Compound; Space group; Case; Functional; Remark; ΔE_sub [eV]
rhombohedral Sc2NO; R-3m, rhombohedral; Lu_{Sc}, 1 of 26 replaced; PET-OMAD-S (machine-learned potential); -; 1.22
trigonal HfZrSn2Se8; P3m1, trigonal; Sb_{Sn} (site 1 of 2), 1 of 6 replaced; DFT (LDA); doubtful: it includes the strain energy of another functional's geometry; 0.67